Simulation summary

Formula, Case, Theory, Remark, Quadrupole coupling C_Q of ¹⁷O [MHz], Field-gradient asymmetry η
low-density amorphous structure of InGaZnO4 at 5.24 grams per cubic centimetre, "O atom (bonded to 2 In and 1 Ga at 1.85 to 2.15 Å), defect-free, quenched sample 5", r2SCAN, such values missed their lab check; a learned potential made the glass, 3.40, 0.12